Calculations on Sc6Sn2Ge [P-62m] with DFT-r2SCAN yield an atomic volume of 22.8 Å³/atom.